Simulation summary

[AM05] Sr3Mg2 in P4/mmm, No. 123, (101) surface, 12.3 Å film: work function = 1.57 eV
[DFT-PBEsol] Au3Ag2In in Pmmn, No. 59: computed bandgap energy = 0.00 eV